Simulation summary

With transition-state theory on r²SCAN+rVV10, we obtain for the reaction Si-N + NH3 → Si-NH2 + H-N of one molecule with one Si-N bond in Si$_4$O$_5$N$_2$ glass (cleavage of one typical 1.71 Å bond between the attacked Si (bonded to 1 O, 3 N) and N (bonded to 3 Si, at 113° and 119° to the cleaved bond)) (remark: not checked against measurements; a learned potential made the glass; other bonds change too; the attacked bond doesn't fully break; no tunnelling or back reaction) a lg r at 400 °C (reaction frequency r per bond in s⁻¹, gas uptake equilibrated at 1 bar) of -10.3 and a lg r at 900 °C (reaction frequency r per bond in s⁻¹, gas uptake equilibrated at 1 bar) of -3.7. With rev-vdW-DF2, we obtain for an ordered monolayer of the phosphonic acid C12H27O3P (R-PO(OH)2 → RPO3H* + ½ H2, R = dodecyl) on clean Mo(110) (coverage 3.58 molecules nm⁻², 1 per surface cell) a number of gauche defects in the chains of 0 per cell, a mean molecule–substrate bond count of 3 per molecule and an average distance from the adsorbate's O to the surface Mo atoms it is bonded to of 2.23 Å. Calculations on the aqueous oxidation of the Si-Si bond of SiH(OSiH3)2-SiH3 (a cluster model of silicon's native oxide) by H2O2 (3 extra explicit H2O, [etchant] = 1 M, multistep oxidation pathway) with PBE0-D3(BJ)/SMD//B3LYP-D4 (remark: this method missed its lab check; the change with temperature is unreliable) yield a log10 of the per-bond transition state theory rate in s⁻¹ at 80 °C in 1 M etchant of -2.5. With rev-vdW-DF2, we obtain for an adlayer of acac on Si-terminated CoSi2(111) (1.12 nm² cell, acac: acetylacetonate) (remark: not checked against measurements; the surface itself rearranges) a mean formation energy per adsorbate at 3.6 per nm², referenced to CH$_4$(g), H$_2$O(g) and H$_2$(g) of 4.56 eV.